crystal, space group, method, remark, enthalpy of mixing ΔH_mix from the I4̄m2 end members Cd₂ZnS₃ and Mg₂ZnS₃ [meV atom⁻¹]
Mg₃CdZn₂S₆, C2, r²SCAN, doubtful: it includes the strain energy of another functional's geometry, -0.340